Simulation summary

GaSe2 (space group No. 1) was studied in r²SCAN and r²SCAN+rVV10 (remark: signs depend on the cell's orientation), where its electronic EO coefficient r22^el equals 3.36 pm/V, its electronic EO coefficient r23^el equals -1.69 pm/V, its electronic EO coefficient r11^el equals 6.39 pm/V, its electronic EO coefficient r43^el equals 2.79 pm/V, its electronic EO coefficient r62^el equals 3.32 pm/V and its electronic EO coefficient r13^el equals -2.58 pm/V.
sulvanite-type Cu3NbTe4 was studied in r²SCAN and r²SCAN+rVV10 (remark: signs depend on the cell's orientation), where its electronic EO coefficient r41^el equals 1.60 pm/V.
MgCdSe2 (space group No. 26) was studied in r²SCAN and r²SCAN+rVV10 (remark: signs depend on the cell's orientation), where its electronic EO coefficient r33^el equals 1.77 pm/V, its electronic EO coefficient r23^el equals -0.92 pm/V, its electronic EO coefficient r51^el equals -0.82 pm/V, its electronic EO coefficient r42^el equals -0.90 pm/V and its electronic EO coefficient r13^el equals -0.83 pm/V.
Mg2Cd3Se5 (space group No. 119) was studied in r²SCAN and r²SCAN+rVV10 (remark: signs depend on the cell's orientation), where its electronic EO coefficient r51^el equals 2.08 pm/V and its electronic EO coefficient r13^el equals 2.06 pm/V.
ScAsO3 (space group No. 160) was studied in DFT (r2SCAN) (remark: signs depend on the cell's orientation), where its electronic EO coefficient r33^el equals -2.12 pm/V, its electronic EO coefficient r22^el equals -1.61 pm/V, its electronic EO coefficient r13^el equals 0.32 pm/V and its electronic EO coefficient r51^el equals 0.37 pm/V.
SnGe3S4 (space group No. 6) was studied in r²SCAN and r²SCAN+rVV10 (remark: signs depend on the cell's orientation), where its electronic EO coefficient r33^el equals 0.41 pm/V, its electronic EO coefficient r13^el equals 0.35 pm/V, its electronic EO coefficient r11^el equals -0.99 pm/V, its electronic EO coefficient r51^el equals 0.34 pm/V, its electronic EO coefficient r62^el equals -1.27 pm/V and its electronic EO coefficient r53^el equals -0.09 pm/V.
4H-AlN was studied in DFT (r2SCAN) (remark: signs depend on the cell's orientation), where its electronic EO coefficient r33^el equals -0.46 pm/V, its electronic EO coefficient r13^el equals -0.02 pm/V and its electronic EO coefficient r51^el equals -0.02 pm/V.
CaLaNS (space group No. 160) was studied in DFT (r2SCAN) (remark: signs depend on the cell's orientation), where its electronic EO coefficient r22^el equals -0.84 pm/V, its electronic EO coefficient r33^el equals 0.17 pm/V, its electronic EO coefficient r13^el equals 0.64 pm/V and its electronic EO coefficient r51^el equals 0.70 pm/V.
Within DFT (r2SCAN), monoclinic Ga2Se3 (remark: signs depend on the cell's orientation) is found to have an electronic EO coefficient r33^el of -6.12 pm/V, an electronic EO coefficient r21^el of -3.50 pm/V, an electronic EO coefficient r62^el of -3.40 pm/V, an electronic EO coefficient r23^el of 2.52 pm/V, an electronic EO coefficient r11^el of 3.15 pm/V and an electronic EO coefficient r42^el of 2.32 pm/V.
Y2ScInS6 (space group No. 146) was studied in DFT (r2SCAN) (remark: signs depend on the cell's orientation), where its electronic EO coefficient r33^el equals 0.73 pm/V, its electronic EO coefficient r22^el equals -0.90 pm/V, its electronic EO coefficient r11^el equals -0.03 pm/V, its electronic EO coefficient r13^el equals -0.35 pm/V, its electronic EO coefficient r41^el equals 0.00 pm/V and its electronic EO coefficient r51^el equals -0.35 pm/V.
Tl3Ga9O2S13 (space group No. 174) was studied in DFT (r2SCAN) (remark: signs depend on the cell's orientation), where its electronic EO coefficient r11^el equals -0.31 pm/V and its electronic EO coefficient r22^el equals 0.94 pm/V.
IrSbS (space group No. 29) was studied in DFT (r2SCAN) (remark: signs depend on the cell's orientation), where its electronic EO coefficient r23^el equals 0.49 pm/V, its electronic EO coefficient r42^el equals 0.48 pm/V, its electronic EO coefficient r51^el equals 0.11 pm/V, its electronic EO coefficient r13^el equals 0.11 pm/V and its electronic EO coefficient r33^el equals 0.01 pm/V.
GeTa2O6 (space group No. 9) was studied in DFT (r2SCAN) (remark: signs depend on the cell's orientation), where its electronic EO coefficient r53^el equals 0.40 pm/V, its electronic EO coefficient r13^el equals 0.34 pm/V, its electronic EO coefficient r33^el equals 0.46 pm/V, its electronic EO coefficient r11^el equals 0.33 pm/V, its electronic EO coefficient r51^el equals 0.35 pm/V and its electronic EO coefficient r31^el equals 0.40 pm/V.
Within DFT (r2SCAN), MgZn3S4 (space group No. 121) (remark: signs depend on the cell's orientation) is found to have an electronic EO coefficient r63^el of 1.12 pm/V and an electronic EO coefficient r41^el of 1.12 pm/V.
CaB2N2H10 (space group No. 5) was studied in r²SCAN and r²SCAN+rVV10 (remark: signs depend on the cell's orientation), where its electronic EO coefficient r22^el equals -0.19 pm/V, its electronic EO coefficient r61^el equals -0.04 pm/V, its electronic EO coefficient r12^el equals -0.04 pm/V, its electronic EO coefficient r63^el equals 0.11 pm/V, its electronic EO coefficient r41^el equals 0.12 pm/V and its electronic EO coefficient r43^el equals 0.18 pm/V.
IOF3 (space group P212121) was studied in r²SCAN and r²SCAN+rVV10 (remark: signs depend on the cell's orientation), where its electronic EO coefficient r63^el equals -0.16 pm/V, its electronic EO coefficient r52^el equals -0.15 pm/V and its electronic EO coefficient r41^el equals -0.16 pm/V.